Calculated properties

## bare Ru(0001) slab, inhibitor layer of hexafluoroacetylacetone (enol) (bound by Hhfac → C5HO2F6* + ½ H2), 1.57 nm² supercell
RPBE//r2SCAN+rVV10 results
remark: r2SCAN+rVV10 missed its lab check on layers' densities and losses
reaction energy per added molecule from 0 to 0.6 per nm²: 0.12 eV
reaction energy per added molecule from 0.6 to 1.3 per nm²: 0.26 eV
reaction energy per added molecule from 1.3 to 1.9 per nm²: 0.87 eV
reaction energy per added molecule from 1.9 to 2.5 per nm²: 1.48 eV
reaction energy per added molecule from 2.5 to 3.2 per nm²: 2.77 eV

## bare TiN(100), inhibitor layer of butylamine (bound by BuNH2 → C4H10N* + ½ H2), 1.78 nm² cell
rev-vdW-DF2//r2SCAN+rVV10 results
remark: r2SCAN+rVV10 missed its lab check on layers' densities and losses
reaction energy per added molecule from 0 to 0.6 per nm²: -0.72 eV
reaction energy per added molecule from 0.6 to 1.1 per nm²: -0.72 eV
reaction energy per added molecule from 1.1 to 1.7 per nm²: -0.90 eV
reaction energy per added molecule from 1.7 to 2.2 per nm²: -0.83 eV
reaction energy per added molecule from 2.2 to 3.4 per nm²: -0.78 eV
reaction energy per added molecule from 3.4 to 3.9 per nm²: -0.89 eV

## unmodified copper (111), ordered monolayer of the phosphonic acid C4H11O3P (R-PO(OH)2 → RPO3* + H2, R = butyl)
optB88-vdW on rev-vdW-DF2 geometries results
remark: not checked against measurements; a small difference, which magnifies errors
differential reaction energy per molecule from 3.64 to 4.55 molecules/nm² (negative = favorable): -2.8 eV

## pristine (001) facet of monoclinic-phase WO₃, ordered monolayer of the phosphonic acid C2H7O3P (R-PO(OH)2 → RPO3H* + H*, R = ethyl, H* on a surface anion)
r2SCAN+rVV10 on rev-vdW-DF2 geometries results
remark: not checked against measurements; a small difference, which magnifies errors; at one density or more, protons moved, so the layer isn't quite the equation's product
differential reaction energy per molecule from 1.84 to 3.69 molecules/nm² (negative = favorable): -2.2 eV

## pristine (1̄11) facet of monoclinic-phase HfO₂, ordered monolayer of the phosphonic acid C4H11O3P (R-PO(OH)2 → RPO3H* + H*, R = butyl, H* on a surface anion)
optB88-vdW on rev-vdW-DF2 geometries results
remark: not checked against measurements; a small difference, which magnifies errors; at one density or more, a proton has passed between the heads, so the equation gives their average form; at one density or more, protons moved, so the layer isn't quite the equation's product
differential reaction energy per molecule from 2.29 to 4.58 molecules/nm² (negative = favorable): -2.3 eV

## pristine anatase TiO₂(101), ordered monolayer of the carboxylic acid C19H38O2 (R-COOH → RCOO* + H*, R = octadecyl, H* on a surface anion)
optB88-vdW on rev-vdW-DF2 geometries results
remark: not checked against measurements; a small difference, which magnifies errors
differential reaction energy per molecule from 2.58 to 3.45 molecules/nm² (negative = favorable): -3.5 eV
differential reaction energy per molecule from 3.45 to 5.17 molecules/nm² (negative = favorable): -3.3 eV

## bare (0001)-oriented α-Al₂O₃ substrate, ordered monolayer of the thiol C6H6S (R-SH → RS* + H*, R = phenyl, H* on a surface anion)
r2SCAN+rVV10 on rev-vdW-DF2 geometries results
remark: not checked against measurements; a small difference, which magnifies errors
differential reaction energy per molecule from 2.56 to 3.41 molecules/nm² (negative = favorable): -1.2 eV
differential reaction energy per molecule from 3.41 to 5.11 molecules/nm² (negative = favorable): -0.7 eV

## a-SiO₂ with a surface OH coverage of 4.1 per nm², inhibitor layer of butylamine (bound by BuNH2 + OH* → C4H10N* + H2O), 1.45 nm² supercell
rev-vdW-DF2//r2SCAN+rVV10 results
remark: r2SCAN+rVV10 missed its lab check on layers' densities and losses; one patch of a glass that a learned potential made; the full layer is unfavourable at 200 °C and 100 Pa; the slab has a lower form; this layer may not form
reaction energy per added molecule from 2.8 to 3.4 per nm²: 0.30 eV
reaction energy per added molecule from 3.4 to 4.1 per nm²: 0.96 eV